Q: What does r²SCAN+D3(BJ) give for Li<sub>2</sub>Mg<sub>2</sub>TlGaO<sub>6</sub> [#5] (+1.5% isotropic strain within the (001) plane)?
A: The calculated band gap is 2.21 eV.

Q: What does PBEsol+D3(BJ) give for BaAlGaSe<sub>4</sub> [#40] (+3% strain along the [001] axis, no transverse cell relaxation)?
A: The calculated band gap is 2.35 eV.